Task: estimate the phonons alone in r2SCAN, at 300 K result for orthorhombic scandium digermanide [Cmcm].
Answer: electron MFP at 300 K from r²SCAN 6.9 nm

Task: estimate the phonons alone in r2SCAN, at 300 K result for trigonal Al7La2 [P-3m1].
Answer: electron MFP at 300 K from r²SCAN 8.8 nm

Q: What does phonons alone in r2SCAN, at 300 K give for monoclinic GaLa4Te3 [P2/c]?
A: The electron MFP at 300 K from r²SCAN is 7.9 nm.

Task: estimate the phonons alone in r2SCAN, at 300 K result for monoclinic CuPdDy2 [P21/m].
Answer: electron MFP at 300 K from r²SCAN 8.0 nm

Task: estimate the phonons alone in r2SCAN, at 300 K result for hexagonal Ti2CAs [P63/mmc].
Answer: electron MFP at 300 K from r²SCAN 3.3 nm

Q: What does phonons alone in r2SCAN, at 300 K give for trigonal Zr2YN3 [P-3m1]?
A: The electron MFP at 300 K from r²SCAN is 6.5 nm.

Task: estimate the phonons alone in r2SCAN, at 300 K result for tetragonal PdLi2H2 [I4/mmm].
Answer: electron MFP at 300 K from r²SCAN 38.5 nm

Q: What does phonons alone in r2SCAN, at 300 K give for monoclinic RhTb3Ge3 [C2/m]?
A: The electron MFP at 300 K from r²SCAN is 3.6 nm.

Q: What does phonons alone in r2SCAN, at 300 K give for hexagonal PtHoAs [P63/mmc]?
A: The electron MFP at 300 K from r²SCAN is 8.6 nm.

Task: estimate the phonons alone in r2SCAN, at 300 K result for cubic ScTb6S8 [Fm-3m].
Answer: electron MFP at 300 K from r²SCAN 6.6 nm

Task: estimate the phonons alone in r2SCAN, at 300 K result for monoclinic Pt5Ge2 [C2/c].
Answer: electron MFP at 300 K from r²SCAN 5.1 nm

Q: What does phonons alone in r2SCAN, at 300 K give for Ni3PtSi4 [P21/m]?
A: The electron MFP at 300 K from r²SCAN is 9.5 nm.